| Compound | Space group | System | Functional | Remark | Highest Γ-point phonon frequency [cm-1] |
|---|---|---|---|---|---|
| La8As2Te4SeS | C2/m | - | DFT-PBEsol | without LO-TO splitting | 238 |
| Ni3Pu | Pm-3m, no. 221 | - | DFT-PBEsol | without LO-TO splitting | 206 |
| Sn2MgBaO6 | R3, no. 146 | - | MACE-MPA-0 (machine-learned potential) | without LO-TO splitting | 620 |
| Cu5Pd4 | I4/mmm, no. 139 | - | MACE-MPA-0 (machine-learned potential) | without LO-TO splitting | 209 |
| PbCdAu2S3Te | Cm, no. 8 | - | DFT-r2SCAN | without LO-TO splitting | 269 |
| YTaPb | P4/nmm | - | PET-MAD-S 1.6 (machine-learned potential) | without LO-TO splitting | 179 |
| InGa3Te2Se2 | Cm | - | PET-OMat-S+D3(BJ) (machine-learned potential) | without LO-TO splitting | 270 |
| InTlNi4Hf4Sb2 | I-4, no. 82 | - | PET-OMat-S+D3(BJ) (machine-learned potential) | without LO-TO splitting | 240 |
| BaAlSiF | P4/nmm | - | PET-MAD-S 1.6 (machine-learned potential) | without LO-TO splitting | 402 |
| PdRu6 | R-3m | - | PET-OMAD-S (machine-learned potential) | without LO-TO splitting | 242 |
| Sr4Te3S | Pm-3m, no. 221 | -1% uniaxial deformation along [001] | DFT-PBEsol | without LO-TO splitting | 157 |
| GaCuCl4 | I-4, no. 82 | - | DFT-PBEsol | doubtful; without LO-TO splitting | 369 |